Calculated properties

RbTl3La2In2O8 (C2/m)
functional: HSE06
remark: doubtful: the cell and its end members may not have kept one structure
E_mix (ref. Rb2LaInO4 and Tl2LaInO4, both P2/m): 1.430 meV per atom

CdHg3ZnSe5(010) slab (Imm2), 8.5-Å-thick slab
functional: PBEsol
specific surface energy: 0.2 J/m2

NbO2I (Pnma), two-dimensional (2D) nanosheet, 1L nanosheet
functional: rev-vdW-DF2
ΔHf: -2.3 eV/atom

Co21Ga2B6 (Fm-3m), phosphorus substituting for boron (P_B), 1/6 substitution
functional: r2SCAN
substitution energy E_sub: -0.4 eV

AgBS2 (C2/c)
functional: HSE06
remark: doubtful: it relaxed to a cell whose proportions differ from the given one's by over 8%
calculated VBM–CBM gap: 2.9 eV

wolframite-type ScTaO4, yttrium substituting for scandium (Y_Sc), 1/4 substitution
functional: r2SCAN
a-axis lattice constant: 4.878 Å
b: 5.696 Å
c lattice constant: 5.155 Å
mean dopant–neighbour distance over the 6 closest atoms: 2.242 Å
per-atom volume change ΔV/V0: 2.411 %

ScInGa2N4 (R-3m), neutral scandium vacancy (V_Sc), 32-atom supercell
functional: r2SCAN
net spin magnetization integrated over the cell: 3.001 Bohr magnetons
largest local magnetic moment (spin contribution): 0.205 Bohr magnetons

Nb2CSSe (P3m1), two-dimensional (2D) nanosheet, 2-layer
functional: r²SCAN+D3(BJ)
average DOS within approximately ±0.2 eV of the Fermi level: 0.232 states/eV per atom

NbAu2 (P6/mmm)
functional: HSE06
average DOS within approximately ±0.4 eV of the Fermi level: 0.253 states/eV per atom

MgHg3SeTe3(11-20) slab (R3m), 11.3-Å-thick slab
functional: HISS
CBM depth below vacuum: 4.3 eV

TiPtSi2(100) slab (Pmn21), 10.0-Å-thick slab
functional: HSE06
work function: 4.4 eV

Ga2Al3(10-11) slab (R-3m), 10.0-Å-thick slab
functional: PBEsol+D3(BJ)
remark: doubtful: it includes the strain energy of another functional's geometry
specific surface energy: 1.3 J/m2

Ag2CuSn(100) slab (Pmmn), 4.6-Å-thick slab
functional: PBEsol
work function: 4.5 eV

NbMoSe4 (C2/m), two-dimensional (2D) nanosheet, 2-layer
functional: HSE06+D3(BJ)
average DOS within approximately ±0.2 eV of the Fermi level: 0.387 states/eV per atom

La3Ir(100) slab (Pnma), 11.0-Å-thick slab
functional: HSEsol+SOC
work function: 2.9 eV

IrAlF6 (R-3)
functional: vdW-DF2
calculated VBM–CBM gap: 2.3 eV